| Formula | Symmetry | Case | Theory | Remark | Result |
|---|---|---|---|---|---|
| Al5GaP2As4 | C2 | - | SevenNet-l3i5 (machine-learned potential) | - | transverse speed of sound in a polycrystal 2.460 km/s; elastic Debye temperature 314.9 K |
| BaCaAs2 | P-6m2 | (11-20)-oriented surface, 9.4 Å film | r2SCAN meta-GGA | doubtful: the k-mesh, or the interpolation on it, may be too coarse | shortest distance between two atoms 2.543 Å |
| InGaZnO4 | R3m | Na_{Ga} defect, 1 in 4 | r2SCAN+D3(BJ) | - | net spin moment of the cell 2 μB; largest spin moment on one atom 0.266 μB |
| Ca2MgSe3 | Immm | P_{Se} defect (site 2 of 2), 1 in 15 | PET-OMat-S+D3(BJ) (machine-learned potential) | - | substitution energy 2.46 eV |